{"formula": "orthorhombic Cs₃Rb₃Zn₂HgTe₃", "sg": "Imm2", "xc": "r²SCAN", "average distance from Zn to its 8 nearest neighbors [Å]": 3.816}
{"formula": "Ba8Zn3Cd", "sg": "C2/m", "xc": "r²SCAN", "average distance from Zn to its 8 nearest neighbors [Å]": 3.516, "average distance from Cd to its 8 nearest neighbors [Å]": 3.563}